{"compound": "lithium hydrosulfide (LiHS)", "space_group": "P4/nmm", "method": "time-dependent LDA", "TDDFT principal electron energy-loss peak position [eV]": 17.1}
{"compound": "B₄ReU", "space_group": "Cmmm", "method": "time-dependent LDA", "TDDFT principal electron energy-loss peak position [eV]": 28.3}
{"compound": "RuBe3", "space_group": "Pmmn", "method": "time-dependent r²SCAN", "TDDFT principal electron energy-loss peak position [eV]": 22.8}
{"compound": "B₄Eu₂OsRh₄", "space_group": "Fmmm", "method": "time-dependent LDA", "TDDFT principal electron energy-loss peak position [eV]": 31.1}
{"compound": "BaP₈", "space_group": "P1̄", "method": "time-dependent LDA", "TDDFT principal electron energy-loss peak position [eV]": 18.8}
{"compound": "platinum monoboride (PtB)", "space_group": "P4/nmm", "method": "time-dependent LDA", "TDDFT principal electron energy-loss peak position [eV]": 29.3}
{"compound": "Ba3GeO", "space_group": "R-3c", "method": "time-dependent r²SCAN", "TDDFT principal electron energy-loss peak position [eV]": 26.0}
{"compound": "NiS₆V₃", "space_group": "P1̄", "method": "time-dependent LDA", "TDDFT principal electron energy-loss peak position [eV]": 22.4}
{"compound": "LiCl", "space_group": "P63mc", "method": "time-dependent LDA", "TDDFT principal electron energy-loss peak position [eV]": 20.5}
{"compound": "B₂Re₅Ru", "space_group": "Cm", "method": "time-dependent LDA", "TDDFT principal electron energy-loss peak position [eV]": 29.0}
{"compound": "B₂BeIrPt", "space_group": "P4/nmm", "method": "time-dependent LDA", "TDDFT principal electron energy-loss peak position [eV]": 26.9}
{"compound": "AlB₆W₂", "space_group": "R3̄m", "method": "time-dependent r²SCAN", "TDDFT principal electron energy-loss peak position [eV]": 25.1}